Computed values

Compound & Symmetry & Case & Functional & Result \\
\hline
tetragonal ordered Sn0.2Si0.8C & I-4 & neutral V_Si defect, 30-atom cell, from the pure elements & PBEsol & ΔE_f 8.11 eV \\
tetragonal ordered In0.5Ga0.5N & P-4m2 & neutral V_In defect, under -0.5% of biaxial strain in the (001) plane (on the ordered crystal's own axes), 32-atom cell & LDA & total spin moment per cell 3 μ_B; highest spin magnetic moment among all atomic sites 0.663 μ_B \\
orthorhombic ordered InBr0.5I0.5 & Amm2 & - & LDA & speed of sound (shear waves, polycrystal) 1.388 km s⁻¹; elastic Debye temperature θ_D 146.4 K \\
cubic Li6MnCl8 & Fm-3m & - & HSE06 & highest spin magnetic moment among all atomic sites 4.484 μ_B \\
monoclinic Pt2PdNiSi4 & Pm & Au_Pt defect (next to 2 Pd, 2 Pt and 6 Si), 25% Au & PBEsol & unit-cell parameter a 5.455 angstrom; b lattice parameter 3.533 angstrom; cell parameter along the c axis 5.921 angstrom; average distance from the dopant site to its 10 nearest neighbors 2.705 angstrom; atomic volume change ΔΩ/Ω_0 1.413 % \\
tetragonal Zn2SiGeAs4 & I-4 & - & HSE06 & theoretical largest gap near E_F 1.557 eV; theoretical E_LUMO − E_HOMO 1.557 eV \\
cubic Mg4SnSiO8 & F-43m & - & PBEsol & static dielectric constant 9.5 \\
GaSb & - & (110) surface plane, 4.3 Å film & LDA & surface formation energy 0.56 J/m2 \\